Calculated properties

Crystal & System & Functional & Remark & Result \\
\hline
a free-standing (011) film of 6 cation layers cut from polar orthorhombic (Pca21) Hf0.5Zr0.5O2 & polar axis c, Hf and Zr in alternate planes, with 3 H2O taken up on each face and 1 × (H⁺ taken off on the positive face and H⁺ added on the negative face) per 37 Å² cell & r2SCAN+rVV10 & not checked against measurements & mean bond length of O bound to 3 cations (at the polarization's negative face) 2.11 Å; mean Bader charge of O bound to 3 cations (at the polarization's negative face) -1.31 e; mean bond length of OH bound to 1 cation (at the polarization's negative face) 2.07 Å; mean Bader charge of OH bound to 1 cation (at the polarization's negative face) -0.67 e; mean bond length of OH bound to 2 cations (at the polarization's negative face) 2.21 Å; mean Bader charge of OH bound to 2 cations (at the polarization's negative face) -0.71 e \\
free-standing (111) slab of monoclinic (P21/c) ZrO2 with 2 cation layers & F substituted for O at 2 F per O, 4 O replaced per 49 Å² on each face & r2SCAN+rVV10 & not checked against measurements & mean bond length of O bound to 3 cations (at the surface) 2.09 Å; mean Bader charge of O bound to 3 cations (at the surface) -1.29 e; mean bond length of O bound to 4 cations (at the surface) 2.23 Å; mean Bader charge of O bound to 4 cations (at the surface) -1.35 e \\